DFT results

Bi2AsTe (R-3m) by r2SCAN+rVV10 → shear modulus μ 14.3 GPa, elastic modulus (E) 39.8 GPa, negative ratio of transverse to axial strain 0.39, calculated density 8.69 g/cm^3, bulk modulus 61.0 GPa, universal elastic anisotropy (AU) 26
Na2CuO2 (Immm) by HSE06 → calculated bandgap energy 2.40 eV